Within r2SCAN meta-GGA, K6Na6BiAs3 in Cm is found to have a formation energy per atom of -0.51 eV per atom.
Pd2CoSn4 in C2/m was studied in GGA-PBEsol, where its formation energy per atom equals -0.32 eV per atom.
Within SevenNet-0 (machine-learned potential), BaP₂O₆ in C2/c is found to have a formation energy per atom of -2.42 eV per atom.
YScC3N6 in Cm was studied in PET-OMAD-S (machine-learned potential), where its formation energy per atom equals -0.81 eV per atom.
Within r²SCAN+D3(BJ), bismuth tantalum telluride (BiTaTe₄) in C2/m is found to have a formation energy per atom of -0.24 eV per atom.
As₉Se₄S₂ in P-1 was studied in r2SCAN meta-GGA, where its formation energy per atom equals -0.02 eV per atom.
Within rVV10, zirconium titanium tin sulfide (ZrTi₂SnS₈) in P3m1 is found to have a formation energy per atom of -1.24 eV per atom.
Within GGA-PBEsol, bismuth gallium telluride (BiGaTe₃) in R3m is found to have a formation energy per atom of 0.00 eV per atom.
C10H4Bi2S2 in P21/c was studied in r²SCAN+D3(BJ), where its formation energy per atom equals 0.36 eV per atom.
Mg₃SnSi₂O₈ in C2/m was studied in GGA-PBEsol, where its formation energy per atom equals -2.43 eV per atom.
Mn₂Fe₂Ni₃ intermetallic in Imm2 was studied in MACE-MPA-0 (machine-learned potential), where its formation energy per atom equals 0.02 eV per atom.
La₃Au₃Sb₂AsH₃ in R3 was studied in GGA-PBEsol, where its formation energy per atom equals -0.80 eV per atom.
FeGe2 in C2/m was studied in HSE06 hybrid DFT (remark: doubtful: it includes the strain energy of another functional's geometry), where its formation energy per atom equals 0.28 eV per atom.
Within GGA-PBEsol, scandium zirconium cobalt silicide (ScZrCoSi₂) in C2/m is found to have a formation energy per atom of -0.95 eV per atom.
Within rSCAN, BaCuZn₂ intermetallic in R3m is found to have a formation energy per atom of -0.17 eV per atom.
copper scandium sulfide (CuScS₂) in I-42d was studied in r2SCAN meta-GGA, where its formation energy per atom equals -1.35 eV per atom.
Within SCAN, IrRhZnAl intermetallic in P-43m (remark: doubtful: it includes the strain energy of another functional's geometry) is found to have a formation energy per atom of -0.82 eV per atom.
Within HSE06 hybrid DFT, Fe₂Rh₂Pd₃ intermetallic in R3m (remark: doubtful: it includes the strain energy of another functional's geometry) is found to have a formation energy per atom of -0.18 eV per atom.
RhCo₂Ni₈ intermetallic in C2/m was studied in MS-B86bl (remark: doubtful: it includes the strain energy of another functional's geometry), where its formation energy per atom equals 0.00 eV per atom.
Within vdW-DF2, In₄GeSb₂Se in I-42m is found to have a formation energy per atom of -0.19 eV per atom.
vanadium nitride (V₄N) in Pm-3m was studied in r²SCAN+rVV10, where its formation energy per atom equals -0.56 eV per atom.
Within PET-OMat-S (machine-learned potential), Co₃CuAl₃ intermetallic in R3m is found to have a formation energy per atom of -0.07 eV per atom.
cesium manganese vanadium fluoride (CsMnVF₆) in P-31c was studied in GGA-PBEsol, where its formation energy per atom equals -2.68 eV per atom.
Rb3PoF in Pm-3m was studied in mBEEF, where its formation energy per atom equals -1.77 eV per atom.
Within LAK, RaCaScBiO₆ in F-43m is found to have a formation energy per atom of -2.54 eV per atom.
Within PET-MAD-S 1.6 (machine-learned potential), In₄Al₂Sb₃As₃ in P3m1 is found to have a formation energy per atom of -0.31 eV per atom.
Within HSE06 hybrid DFT, cesium sodium silver oxide (CsNa₂AgO₂) in I4/mmm (remark: doubtful: it includes the strain energy of another functional's geometry) is found to have a formation energy per atom of -0.94 eV per atom.
Within RPA@PBEsol, Ag₃In₂ intermetallic in P-3m1 (remark: doubtful: it includes the strain energy of another functional's geometry) is found to have a formation energy per atom of 0.00 eV per atom.
L12 PdCu₃ in Pm-3m was studied in GGA-PBEsol, where its formation energy per atom equals -0.10 eV per atom.
Within r²SCAN+SOC, Be₈HfTa₃ intermetallic in Fmmm is found to have a formation energy per atom of -0.22 eV per atom.
Within r2SCAN meta-GGA, barium silver antimonide (BaAg₄Sb₂) in R-3m is found to have a formation energy per atom of -0.40 eV per atom.
Within GGA-PBE, Er₆CrCoGa intermetallic in Immm is found to have a formation energy per atom of -0.14 eV per atom.